Formula, Symmetry, Case, Method, Result
TiCoPtAl, "R3m, #160", "Nb_Ti, 1 of 8 replaced", r2SCAN, lattice constant a 4.305 Å; lattice constant c 10.53 Å; mean distance from the doped site to its 8 nearest neighbours 2.653 Å; change in volume per atom 1.001 %
FeNb₂O₆, "C2/m, #12", -, HSE06, lattice constant a 9.816 Å; lattice constant b 3.767 Å; lattice constant c 6.640 Å; density 5.012 g/cm³; mean distance to the nearest neighbour 1.861 Å; β of the conventional cell 114.3 °
Ca₃Ir₂Ga, "R3̄c, #167", -, r2SCAN, lattice constant a 8.384 Å; lattice constant c 14.55 Å
LaIrSbO, "P4/nmm, #129", -, r2SCAN, lattice constant a 4.221 Å; lattice constant c 9.023 Å